Calculated properties

Formula & Symmetry & Case & Functional & Remark & Result \\
\hline
CdF2(s) & Fm-3m & etch reaction CdF2(s) + 2 CH3OH(g) → Cd(OCH3)2(g) + 2 HF(g) & HSE06-D3(BJ)//r²SCAN+rVV10 & only r2SCAN+rVV10 has a lab check's verdict & overall reaction energy, normalized per atom removed 3.76 eV \\
A-type La2O3 & - & Sn_La center, charge 0, spin 1/2, about C3v symmetry, nucleus: La with 7 O at 2.35 to 2.71 Å, 3.63 Å from the atom with the most spin, mean of 3 alike & PBEsol on HSE06 geometries & this charge is never the stable one; the isotropic part lacks core polarization & ¹³⁹La Fermi contact hyperfine coupling 12.7 MHz; ¹³⁹La dipolar hyperfine term A_dip (A∥ = A_iso + 2A_dip) 0.61 MHz \\
Ir atom dissolved interstitially in amorphous La2Si2O7 & - & ground-state site in each structural model, averaged over models & DFT-r2SCAN & not checked against measurements; a learned potential made the glass & (2+/3+) triple donor level above the valence band 1.23 eV; (+/2+) double donor level above the valence band 1.85 eV; (0/+) donor level above the valence band 2.67 eV; (-/0) acceptor level above the valence band 2.98 eV \\
α-MoO3 & #62 & W_i center & r²SCAN+rVV10 & the spin is unsure; a lower state may be missing & unpaired-electron count n_unp at a net charge of +6 0.0; unpaired-electron count n_unp at a net charge of +5 1; unpaired-electron count n_unp at a net charge of +4 0.0; unpaired-electron count n_unp at a net charge of +3 1; unpaired-electron count n_unp at a net charge of +1 3; unpaired-electron count n_unp at a net charge of 0 0.0 \\
amorphous In-Zn-O with In:Zn = 1:1 & - & In atom (bonded to 5 O at 2.03 to 2.54 Å), undefected host, quenched structure no. 5 & HSE06 on r²SCAN geometries & such values missed their lab check, which had only other elements; a learned potential made the glass & ¹¹⁵In quadrupolar coupling constant C_Q 381 MHz \\
substitutional Zn at the Mo site 0.1 Å below the Mo/Si-terminated (110) surface of tetragonal MoSi2 & - & - & rev-vdW-DF2 & this method missed its lab check on pure metals & substitutional energy of Zn at the Mo site (μ_Zn and μ_Mo from the pure solids) 0.80 eV; solute segregation energy (zero at the corresponding site 4.6 Å deep, negative where this site is more stable) -2.82 eV \\
amorphous In-Ga-O with In:Ga = 1:5 & - & O atom (neighbours Ga at 1.93 Å (which has 4 O), Ga at 1.99 Å (4 O), In at 2.19 Å (5 O), In at 2.36 Å (6 O); 2.33 Å from the defect) at an O vacancy holding one H (charge +1; as H on metal; the missing O was bonded to 1 In and 2 Ga; nearest metals Ga at 1.9 Å, Ga at 2.1 Å, In at 2.2 Å, Ga at 3.6 Å and Ga at 3.6 Å) & HSE06 on r²SCAN geometries & such values missed their lab check; a learned potential made the glass & C_Q(¹⁷O) 3.43 MHz; EFG asymmetry parameter η 0.49 \\
pristine Rh(111) & - & ordered monolayer of the phosphonic acid C12H24F3O3P (R-PO(OH)2 → RPO3H* + ½ H2, R = 12,12,12-trifluorododecyl) & optB88-vdW on rev-vdW-DF2 geometries & this kind of calculation missed its lab check & surface coverage that minimizes the energy per molecule (out of 3.22, 4.02 and 4.6) 4.02 molecules/nm² \\
1 Al_Mg + 1 Li_Mg in 16-formula-unit rock-salt MgO & - & most stable of the configurations tested, unstressed I4/mmm structure & DFT-PBEsol & not checked against measurements & wavenumber of the lowest-lying optic mode at the Brillouin-zone centre (32-atom cell, no LO–TO splitting) 214 cm⁻¹; maximum optical phonon frequency at Γ (32-atom cell, LO–TO splitting neglected) 619 cm⁻¹ \\
amorphous indium tungsten zinc oxide (In:W:Zn = 3:1:2 in atomic ratio) with interstitial hydrogen & - & EF at CBM, ½H2 as reference state, 155-atom structure no. 3 & DFT-r2SCAN & a learned potential made the glass; not checked against measurements; includes a lasting rearrangement of the glass & ΔEf of OH adjacent to two trapped electrons at its lowest-energy site (q = -1) -0.36 eV \\
amorphous In-Ga-Zn oxide (In:Ga:Zn = 3:1:1) & - & 12 non-hydroxyl O atoms (those within 4 Å of the defect) at interstitial H (charge +1; as a hydroxyl; nearest metals In at 2.5 Å, Ga at 2.6 Å, Zn at 2.6 Å, In at 2.6 Å and In at 2.7 Å) & DFT-r2SCAN & not checked against measurements; a learned potential made the glass; without the cell's charged background, about 0.2 eV higher per unit of positive charge & initial-state ⟨EB(defect) − EB(no defect)⟩ for the O 1s level of the same atoms 0.18 eV \\
single Y adatom on clean MgO(100) & - & - & r²SCAN+rVV10 & - & shortest adatom–O bond length at the global-minimum site 2.11 Å; vertical adatom height in the most favourable adsorption site, referenced to the clean surface's outermost atom 2.40 Å; QTAIM (Bader) charge at the minimum-energy site 0.13 e; magnitude of the Hirshfeld atomic spin population N↑ − N↓ of the adatom at the minimum-energy site 0.73 Bohr magnetons \\